Simulation summary

| Formula | Space group | System | Method | Remark | Result |
|---|---|---|---|---|---|
| wurtzite GaN | #186 | B–vacancy defect pair (B_Ga–v_Ga), lowest formation energy configuration for each q | r²SCAN | not checked against measurements | relaxation volume for q = -2, EF at the VBM -10.0 Å3; relaxation volume (charge state -2, electron reservoir at the CBM) -21.4 Å3; sensitivity of the defect formation energy to biaxial tensile strain in the (001) plane, charge state -2, electron chemical potential at the VBM 223 meV/%; lowest slope of formation energy vs. tensile strain among defect orientations, uniaxial stress along [100], charge -2, Fermi level at the valence band maximum 42 meV/%; maximum strain derivative of the defect formation energy over orientations, uniaxial tension along [100], charge state -2, Fermi level at the VBM 99 meV/% |
| sinoite (Si2N2O) | - | Al–O defect pair (Al_Si–O_N), lowest formation energy configuration for each q | DD-r2SCAN | not checked against measurements | relaxation volume for q = +1, EF at the VBM 1.1 Å3; relaxation volume (charge state +1, electron reservoir at the CBM) 11.2 Å3 |
| α-Al2O3 | R-3c | Zn on Al's site next to a vacancy of Al, in its lowest form at each charge | r²SCAN | the pair may not be bound; not checked against measurements | relaxation volume for q = -3, EF at the VBM 10.9 Å3; relaxation volume (charge state -3, electron reservoir at the CBM) -13.0 Å3 |
| CaF2 | Fm-3m | interstitial N, in the lowest form on its migration path | r²SCAN | not checked against measurements | relaxation volume for q = +1, EF at the VBM 12.2 Å3; relaxation volume (charge state +1, electron reservoir at the CBM) 22.9 Å3 |
| wurtzite ZnO | #186 | S–vacancy defect pair (S_O–v_Zn), lowest formation energy configuration for each q | DD-r2SCAN | not checked against measurements | relaxation volume for q = -2, EF at the VBM 7.1 Å3; relaxation volume (charge state -2, electron reservoir at the CBM) 2.2 Å3; sensitivity of the defect formation energy to biaxial tensile strain in the (001) plane, charge state -2, electron chemical potential at the VBM -74 meV/%; lowest slope of formation energy vs. tensile strain among defect orientations, uniaxial stress along [100], charge -2, Fermi level at the valence band maximum -21 meV/%; maximum strain derivative of the defect formation energy over orientations, uniaxial tension along [100], charge state -2, Fermi level at the VBM -20 meV/% |
| Al8Mo3 | C2/m | interstitial N next to a vacancy of Mo, vacancy on the 2a Mo site, cell with β = 101° | r²SCAN | - | Ω_rel (supercell size: 220 sites) -0.8 Å3; minimum interatomic distance between the defect atom and Al 1.91 Å; offset of the N atom from the centre of the vacant lattice site 1.57 Å |
| zinc-blende GaAs | - | Cr dopant on a Ga site, lowest formation energy configuration for each q | DD-r2SCAN | - | defect relaxation volume for q = 0 1.2 Å3; lowest (most negative or least positive) strain derivative of the formation energy among defect orientations, (001) biaxial tension, q = 0 -42 meV/%; upper bound over defect orientations of the formation energy change per unit tensile biaxial strain in the (001) plane, defect charge 0 11 meV/%; strain sensitivity of the defect formation energy under [110] uniaxial tensile stress, signed minimum over orientations (q = 0) -56 meV/%; strain derivative of the defect formation energy for uniaxial stress along [110] (tensile strain positive), charge state 0, maximum over defect orientations 14 meV/% |
| alpha-quartz SiO2 | P3221 | Ga on Si's site next to N on O's site, in its lowest form at each charge | r²SCAN | not checked against measurements | defect relaxation volume for q = 0 13.5 Å3 |